pyrochlore yttrium iridate(1 1 0) surface; DFT (r2SCAN); surface energy per unit area: 1.81 J/m^2
Sm₂(CN₂)₃ (R3̄c), spin-restricted; r2SCAN+rVV10; D_calc: 3.67 g cm⁻³
HfTi₄Bi₄(1 1 0) surface (I4/m); DFT (r2SCAN) (remark: on (110), N next to Ti, H to Bi and Ti); r2SCAN activation energy for dissociation of adsorbed NH₃: 1.58 eV; NH₃ dissociation barrier starting from the gas-phase molecule at the r2SCAN level: 0.44 eV; NH₃ dissociation TS energy (r2SCAN): 0.44 eV
AgPtO₂(1 0 1) surface (P2/m); DFT (r2SCAN); surface energy per unit area: 1.16 J/m^2
Ru₃Al₂Ge(101̄3) surface (P3̄m1); DFT (r2SCAN); surface energy per unit area: 2.36 J/m^2
orthorhombic La327 (Cmcm); DFT (r2SCAN); net magnetic moment μ: 0.00 μB per atom
Ca2CuGa (P21/m); r2SCAN+rVV10; shear elastic modulus: 17 GPa; elastic modulus: 46 GPa
Lu₇Bi₈ScO₃₂ (I222); B3LYP; net magnetic moment μ: 0.00 μB per atom